First-principles data

MgPb3SeTe3 (space group R3m, #160) was studied in vdW-DF-C09, where its volume equals 39.0 Å³/atom.
silver indium selenide (space group R-3m, #166) was studied in r2SCAN+D3(BJ), where its energy of formation equals -0.48 eV/atom. Experimentally, AgInSe2 (I-42d) has a formation enthalpy of -241.8 kJ/mol.
Within SevenNet-l3i5 (machine-learned potential), CaGa2B2O7 (space group R32) is found to have a lowest optical phonon at the zone centre (negative if imaginary) of -48.97 cm⁻¹.
Zr8Fe3Ni (space group P422, #89) was studied in BLYP (remark: doubtful: it includes the strain energy of another functional's geometry), where its energy of mixing from Zr2Ni and Zr2Fe in the I4/mcm structure equals 2.627 meV/atom.